First-principles data

rhombohedral Mn2Sc2Se5 (manganese scandium selenide) (R3m, rhombohedral)
functional: r2SCAN+rVV10
remark: the magnetic order is undecided
magnetization M: 0.14 Bohr magnetons per atom

Mo2SiO6 (P21)
functional: DFT-r2SCAN
magnetization M: 0.00 Bohr magnetons per atom